[DFT (PBEsol)] FeCrBr₆, free-standing 2D crystal, both in-plane lattice constants changed by +1.6% (remark: not the ground state): maximum site-projected spin moment = 3.762 Bohr magnetons, strain energy = 2.192 meV atom⁻¹, average in-plane stress σ2D (+ tensile, − compressive) = 0.515 N/m
[rev-vdW-DF2] orthorhombic Tl₂ClI [Amm2, orthorhombic], biaxial ε∥ = -2.4%, (001) plane: maximum first-shell I–neighbour separation r_max = 3.769 angstrom, strain component in the direction normal to (001) = 1.013 %
[DFT (PBEsol)] rhombohedral Ge₂Si₃C₃Sn₂ [R3m, rhombohedral], biaxial ε∥ = -1%, (0001) plane: strain component in the direction normal to (0001) = 0.483 %
[r2SCAN meta-GGA] orthorhombic Co₃Ir₂ [Immm, orthorhombic], biaxial ε∥ = -1.5%, (001) plane: D(E) averaged from about 0.2 eV below to about 0.2 eV above EF = 1.023 states/eV per atom, spin polarisation near the Fermi level = -35.86 %, maximum site-projected spin moment = 1.969 Bohr magnetons
[DFT (PBE)] A15 Ti₃Sb, -0.8% uniaxial deformation along [001]: D(E) averaged from about 0.2 eV below to about 0.2 eV above EF = 1.699 states/eV per atom, strain energy = 0.622 meV atom⁻¹, tension-positive uniaxial stress = -1.260 GPa
[DFT (PBEsol)] trigonal GaAl₂As₃ [P3m1, trigonal]: calculated bandgap energy = 1.0 eV
[PET-OMAD-S (machine-learned potential)] chalcopyrite InGaP2 [I-42d], +3% biaxial strain in the (001) plane, other dimensions held: strain energy = 18.81 meV atom⁻¹, mean biaxial stress (tension positive) = 4.156 GPa
[LAK] tetragonal Ni₂Sr₂O₅ [P4/mmm, tetragonal] (remark: doubtful: it includes the strain energy of another functional's geometry): formation enthalpy = -2.0 eV atom⁻¹
[AM05] tetragonal Ti₃CaSr₂O₉ [P4/mmm, tetragonal] (remark: doubtful): directionally averaged hole effective mass (harmonic mean) = 1.123 mₑ
[DFT (PBE)] rhombohedral Ga₂PF [R3m, rhombohedral]: electron effective mass m* = 0.10 mₑ
[GW (G0W0 from PBE)] antifluorite Na₂Te, +2.4% [111] uniaxial strain, lateral dimensions fixed: calculated bandgap energy = 3.3 eV
[DFT (PBEsol)] GaTe, sheet: a = 4.106 angstrom, b-axis length = 23.36 angstrom, average nearest-neighbour interatomic distance = 2.538 angstrom, thickness t measured between outermost atomic centres = 5.425 angstrom, shortest bond length from Ga to its first coordination sphere = 2.421 angstrom, maximum first-shell Ga–neighbour separation r_max = 2.679 angstrom
[SevenNet-l3i5 (machine-learned potential)] trigonal NbTaN₂ [P321, trigonal], +1.5% uniaxial deformation along [11̄00]: average volume per atom = 12 Å³/atom
[PET-OMat-S (machine-learned potential)] Cd2PCl [P3m1] (remark: without LO-TO splitting): maximum zone-center phonon frequency (no LO-TO splitting) = 291 cm-1
[DFT (PBEsol)] tetragonal Ta₂LiCsO₆ [P4/mmm, tetragonal], cell parameters taken from RbLiTa₂O₆ (remark: without LO-TO splitting): maximum zone-center phonon frequency (no LO-TO splitting) = 889 cm-1
[r²SCAN+D3(BJ)] TiSn3Se8 [P2/m], +2.25% biaxial strain in the (100) plane: D(E) averaged from about 0.4 eV below to about 0.4 eV above EF = 0.246 states/eV per atom, strain energy = 9.266 meV atom⁻¹, mean biaxial stress (tension positive) = 2.426 GPa